Computed values

Q: What does r²SCAN give for TaRuCoGa [F-43m, cubic]?
A: The second-order elastic constant C$_{12}$ is 194.9 GPa, the second-order elastic constant C$_{44}$ is 122.5 GPa, the maximum local spin moment is 1.145 Bohr magnetons, the Poisson's ratio (Voigt–Reuss–Hill average) is 0.332, the longitudinal acoustic velocity (polycrystalline average) is 5.301 km s⁻¹ and the transverse sound velocity v$_t$ of the polycrystalline aggregate is 2.656 km s⁻¹.

Q: What does PBEsol give for IrCoCuAl [F-43m, cubic]?
A: The second-order elastic constant C$_{12}$ is 194.6 GPa, the second-order elastic constant C$_{44}$ is 144.3 GPa, the maximum local spin moment is 0.879 Bohr magnetons and the Poisson's ratio (Voigt–Reuss–Hill average) is 0.337.

Task: estimate the PBEsol result for RuCo$_2$Ni [R3m, rhombohedral].
Answer: second-order elastic constant C$_{12}$ 185.7 GPa, second-order elastic constant C$_{13}$ 132.1 GPa, second-order elastic constant C$_{33}$ 466.1 GPa, second-order elastic constant C$_{44}$ 109.5 GPa, maximum local spin moment 1.693 Bohr magnetons and Poisson's ratio (Voigt–Reuss–Hill average) 0.296

Q: What does PBEsol give for MoRu$_2$Co [P-6m2, hexagonal]?
A: The second-order elastic constant C$_{12}$ is 206.6 GPa, the second-order elastic constant C$_{13}$ is 182.9 GPa, the second-order elastic constant C$_{33}$ is 519.5 GPa, the second-order elastic constant C$_{44}$ is 130.4 GPa, the maximum local spin moment is 1.246 Bohr magnetons and the Poisson's ratio (Voigt–Reuss–Hill average) is 0.297.